First-principles data

r2SCAN+rVV10 gives HfZrS3Se (space group P3m1) (+2% uniaxial strain along [0001]) a hole mass (harmonic mean over directions) of 0.330 m_e, an energy relative to the unstrained cell of 0.806 meV/atom and a uniaxial stress, positive in tension of 0.610 GPa. r2SCAN+D3(BJ) predicts that InGaSSe (space group P-6m2) has a volume of 25.5 Å³/atom.